Within evGW0, Zn3B2O6 [#161] is found to have a calculated VBM–CBM gap of 5.97 eV.
Within r²SCAN+rVV10, HfMgK2Te4 [#10] is found to have a bulk modulus K of 34 GPa.
W2SbTe3 [Pmn21] was studied in r²SCAN+rVV10, where its net magnetization equals 0.00 μ_B/atom.
The (100) facet of PtBiTe [#198] (slab: large) was studied in the study of adsorption in BEEF-vdW (on RPBE's structures), where its BEEF-vdW ensemble uncertainty in the H adsorption energy equals 0.08 eV, its Bayesian error estimate for the CO adsorption energy (BEEF-vdW) equals 0.12 eV and its BEEF-vdW error estimate for the adsorption energy of H relative to that of CO equals 0.09 eV.
Within DFT (r2SCAN), the (01-15) facet of Gd5Ba2Sb3Te4 [#156] is found to have a γ_surf of 0.49 J m-2.
Within hybrid DFT (HSE06), Ba2KGe3SbSe [#12] is found to have a calculated VBM–CBM gap of 1.18 eV.
Pt3W [#139] was studied in DFT (r2SCAN), where its density equals 21.02 g/cm^3, its decomposition energy (negative if stable) equals 54 meV atom⁻¹, its cohesive energy of the solid equals 6.50 eV/atom and its N(EF) equals 0.67 per eV per atom.
Within DFT (r2SCAN), SnTi2B2 [#187] is found to have a bulk modulus K of 166 GPa.
Within r²SCAN+rVV10, Sn2HgNa2F12 [#148] is found to have a bulk modulus K of 37 GPa.
Sn2Nb2O7 [I-42d] was studied in DFT (r2SCAN), where its enthalpy of formation equals -2.23 eV/atom.
AlCoV8 [#123] was studied in DFT (r2SCAN), where its enthalpy of formation equals -0.11 eV/atom.
VF2 [#164] was studied in r²SCAN+U+rVV10, where its net magnetization equals 0.00 μ_B/atom.